Within PET-MAD-S 1.6 (machine-learned potential), Cs2AcLaSe4 [P2/m, #10] is found to have a K_0 of 32 GPa. Ti3Si [Pmmn, #59] was studied in PET-OMat-S (machine-learned potential), where its V/N equals 16 A^3/atom.